Computed values

* Mo5Nb7 (Cmmm, orthorhombic): r²SCAN width of the hyperbolic range of photon energy 0.00 eV, chroma C* 0.0, lightness L* 82, redness a* 0.00, yellowness b* 0.0, least plasma energy over polarisations 6.60 eV
* Sb2TeS2 (R-3m, rhombohedral): AMSET without the carriers' screening of phonons (r2SCAN's bands fitted to HSE06's, with spin-orbit coupling) share of polar phonons in the pure crystal's scattering of electrons at 300 K 94 %, ratio of the best axis's peak power factor with electrons at 300 K by AMSET to the worst axis's at that doping 4.0, peak power factor with electrons at 300 K by AMSET along the best axis 21.6 μW/(cm K²), conductivity with 10¹⁹ electrons per cm³ at 300 K by AMSET 283 S/cm, mobility with 10¹⁹ electrons per cm³ at 300 K by AMSET 177 cm²/(V s)
* calcium ferrite-type Al2MgO4 (Pnma, orthorhombic): r²SCAN mass that the first step takes up from ice 25.3 %
* chalcopyrite GaCuTe2, temperature: 300: Boltzmann equation in the hybrid HSE06 mean lattice thermal conductivity at 300 K by the Boltzmann equation in HSE06 9.95 W/(m K), lattice thermal conductivity in its worst direction at 300 K by the Boltzmann equation in HSE06 9.76 W/(m K), ratio of the best direction's lattice thermal conductivity to the worst's at 300 K by the Boltzmann equation in HSE06 1.06, mean width of the phonons, as a share of their frequency, at 300 K by the Boltzmann equation in HSE06 1.10 %; vs experimental value: thermal conductivity 0.064 W/(cm K) (chalcopyrite)
* Sr2NH (R-3m, rhombohedral): r2SCANh calculated band gap 2.72 eV
* HgZnTeSe (R3m), temperature: 300, mass of: Hg, mass: 112.4: Boltzmann equation in r2SCAN+rVV10, with Hg's mass set to 112.4 mean lattice thermal conductivity at 300 K by the Boltzmann equation in r2SCAN, with one element's mass changed 1.68 W/(m K), lattice thermal conductivity in its best direction at 300 K by the Boltzmann equation in r2SCAN, with one element's mass changed 1.86 W/(m K), lattice thermal conductivity in its worst direction at 300 K by the Boltzmann equation in r2SCAN, with one element's mass changed 1.34 W/(m K), ratio of the best direction's lattice thermal conductivity to the worst's at 300 K by the Boltzmann equation in r2SCAN, with one element's mass changed 1.39, mean lattice thermal conductivity with one isotope of each element at 300 K by the Boltzmann equation in r2SCAN, with one element's mass changed 1.69 W/(m K), mean width of the phonons, as a share of their frequency, at 300 K by the Boltzmann equation in r2SCAN, with one element's mass changed 6.21 %
* ordered W0.875Mo0.125Se2 (P-6m2, hexagonal): Boltzmann equation in r2SCAN+D4 mean lattice thermal conductivity at 300 K by the Boltzmann equation in r2SCAN 32.60 W/(m K), mean width of the phonons, as a share of their frequency, in r2SCAN with dispersion forces at 300 K 0.2 %, lattice thermal conductivity in its worst direction at 300 K by the Boltzmann equation in r2SCAN 2.00 W/(m K), ratio of the lattice thermal conductivity in r2SCAN with dispersion forces at 300 K in the best direction to that in the worst 23.9
* P2H (C2/m, monoclinic): r2SCAN+rVV10 highest vibration at Γ, without the longitudinal shift 2319 cm⁻¹, strongest Raman line between 120 and 400 cm⁻¹ 222 cm⁻¹, scattering efficiency of the strongest Raman line between 120 and 400 cm⁻¹ 1198.5 10⁻⁹ per cm and steradian, share of the strongest Raman line between 120 and 400 cm⁻¹ in the spectrum's area 9 %, scattering efficiency of all the Raman lines between 120 and 400 cm⁻¹, longitudinal ones aside 1770.3 10⁻⁹ per cm and steradian
* GaAgTeS (Cc, monoclinic): HSE net moment 0.00 μB/atom
* Cr3La2Sr2SbO12 (C2/m, monoclinic): HSE calculated least direct gap 3.90 eV
* Pt2Tm5 (C2/c, monoclinic): r2SCAN+rVV10 density 11.70 g/cm³, energy above competing phases 16 meV/atom, states at Fermi level 1.04 per eV per atom
* Li2ZnSnSe4 (I-42m): Boltzmann equation in r2SCAN+rVV10 share of the lattice thermal conductivity that is tunnelling between modes at 300 K by the Boltzmann equation in r2SCAN 1.05 %, ratio of the best direction's lattice thermal conductivity to the worst's at 300 K by the Boltzmann equation in r2SCAN 2.00, lattice thermal conductivity in its worst direction at 300 K by the Boltzmann equation in r2SCAN 5.88 W/(m K), mean width of the phonons, as a share of their frequency, at 300 K by the Boltzmann equation in r2SCAN 1.07 %, mean lattice thermal conductivity in r2SCAN with dispersion forces at 300 K 9.78 W/(m K)
* CoTbSi3(1 1 0) surface (I4mm, tetragonal), treated as non-magnetic: r²SCAN work function 4.23 eV
* SnCdRb2Te4 (I-42m, tetragonal): MPB, on r2SCAN with the gap of HSE06 shortest wavelength at which a waveguide's dispersion is anomalous 942 nm
* CrB-type AlZr (Cmcm, orthorhombic): r²SCAN shear modulus 74 GPa, Young's modulus 184 GPa
* Mo2Si (P-31m): r²SCAN volume 17.6 Å³/atom
* Ti3MgN4 (Cmmm, orthorhombic): anisotropic Eliashberg theory in r2SCAN superconducting temperature by anisotropic Eliashberg theory in r2SCAN, with any correction for spin-orbit coupling 6.1 K
* InCd2NaTe4 (I-4, tetragonal): r2SCAN+rVV10 energy of formation -0.59 eV/atom
* InNiTm4 (F-43m, cubic): r²SCAN volume 24.5 Å³/atom
* Nb3KO8 (P2_1/c, monoclinic): HSE static permittivity 22.5
* ZrYF7 (P2_1, monoclinic): r2SCAN0 calculated least direct gap 9.78 eV, density 3.77 g/cm³, energy above competing phases 20 meV/atom
* Cu3Pt2Tb(30-31) surface (P6/mmm, hexagonal): r²SCAN work function 4.05 eV
* HAsO3 (P21/c): HSE volume 13.5 Å³/atom
* Mg3WN4 (Pmn21): r²SCAN electronic permittivity by r2SCAN 4.57